Calculated properties

perovskite SrTiO3 with 4 Sr replaced by Ca in a supercell of 8 formula units (one quasi-random cell, (001) film clamped to the lattice of SrVO3, space group Pm, pseudocubic axes a ≤ b, single domain at 0 K and fixed strain) was studied in PBEsol (remark: the same calculation in r2SCAN+rVV10 missed its lab check; the perovskite cell's tilts and polarity may come from its cation order; for one orientation of the dopants; the cell is polar, so this may be a frozen ferroelectric's response; r2SCAN+rVV10 missed a lab check of how strain shifts anatase's soft mode; omits the quantum motion that keeps real SrTiO3 non-polar), where its induced out-of-plane polarisation at a field of 1 MV/cm, in the softer sense equals 5.24 μC cm⁻² and its capacitive energy density at 1 MV/cm (E ⊥ film plane, softer bias direction) equals 2.79 J/cm³.